Formula, Symmetry, Theory, Energy difference ΔE with respect to the P-6m2 phase [meV/atom]
HfTe, P6_3mc, GGA-PBEsol, 544.3
ruthenium monoboride (RuB), P6_3/mmc, RPA@r2SCAN, 49.48
ZrSe, P6_3mc, rev-vdW-DF2, 575.1